DFT results

[r²SCAN+rVV10] Ti adatom on free-standing h-BN monolayer containing a four-atom nanopore (one N and its three nearest neighbours) with one H attached to each of its 6 rim atoms, at the energy maximum along the penetration reaction coordinate: nearest-neighbour Ti–H distance = 2.24 Å